Calculated properties

PBE gives cubic WMoC (space group P2$_{1}$3) a formation energy of 0.2 eV per atom.

r2SCAN+rVV10 predicts that orthorhombic Ba$_{2}$LaGaTe$_{5}$ (space group Cmc2$_{1}$) has a formation energy of -1.6 eV per atom.

r2SCAN+rVV10 gives rhombohedral Tl$_{2}$C$_{6}$S (space group R-3m) a formation energy of -0.1 eV per atom.

PBE predicts that orthorhombic BaNdB$_{8}$ (space group Cmmm) has a formation energy of -0.3 eV per atom.